We ran TASK on the oxygen vacancy (V_O) close to the interface of arsenic-terminated In0.5Ga0.5As(001) with Al2O3 (depth 5.2 Å into a-Al2O3 above interface 1, the upper In0.5Ga0.5As(001) face with As termination) (remark: one site in one model; a lower structure may be missing; the same calculation in HSE06 missed its lab check) and found that its transition level above valence band of In0.5Ga0.5As (+2/0) is 0.80 eV.
We ran r2SCAN meta-GGA on a P vacancy with added H near the interface of pseudomorphic In0.5Ga0.5As on InP(001) (2.3 Å into the InP from interface 1) (remark: one site in one model; one charge is only metastable; the same calculation in HSE06 missed its lab check) and found that its transition level above valence band of In0.5Ga0.5As (+2/+1) is 0.25 eV, its transition level above valence band of In0.5Ga0.5As (+1/0) is -0.21 eV, its transition level above valence band of In0.5Ga0.5As (0/-1) is 0.75 eV, its transition level above valence band of In0.5Ga0.5As (0/-2) is 0.73 eV and its transition level above valence band of In0.5Ga0.5As (-1/-2) is 0.71 eV.